Computed values

zirconium disilicide [Cmcm], niobium diffusion via vacancies, substitutional on the Zr site, bound to V_Zr, lattice parameters c < a < b by PBEsol on r2SCAN geometries (remark: the same calculation in r2SCAN missed its lab check) => activation energy of diffusion at a fixed vacancy concentration 5.40 eV